## Sn solute at the (20-21)[1-210] symmetrical tilt grain boundary in hcp Ru, one solute atom per 0.72 nm²
PBEsol results
remark: the same calculation in r2SCAN missed its lab check
impurity segregation energy from substitutional solution in bulk ruthenium, energetically most favourable site (negative if bound): -1.03 eV